{"formula": "oxygen vacancy (V_O) in the vicinity of the SiO2/Si(001) interface", "case": "site in the amorphous SiO2 film, 3.1 Å off interface 2, CN = 2 (Si)", "xc": "TASK", "remark": "one site in one model; one charge is only metastable; its rebonding leaves an atom further out short of a bond; the defect moves or rebonds away from this site; the same calculation in HSE06 missed its lab check", "ε(0/-1) − E_VBM, Si [eV]": 2.69, "ε(0/-2) − E_VBM, Si [eV]": 2.52, "ε(-1/-2) − E_VBM, Si [eV]": 2.36}
{"formula": "an O vacancy near the interface of HfO2/SiO2 on Si(001) (model 2)", "case": "0.1 Å into the amorphous SiO2 from interface 3, the second interface of SiO2 with HfO2, at a site bonded to 1 Hf + 1 Si", "xc": "TASK", "remark": "one site in one model; a nearby site is lower; a lower state of another sort isn't counted; includes a wider rearrangement of the stack; not converged with the cell's size; the same calculation in HSE06 missed its lab check", "ε(+2/0) − E_VBM, Si [eV]": 0.39}